DFT results

Bi2Ga2Se5 [P-3m1] by r²SCAN+D4 → net spin moment 0.0 Bohr magnetons per atom
SrZnAl [Pnma] by r2SCAN meta-GGA → net spin moment 0.0 Bohr magnetons per atom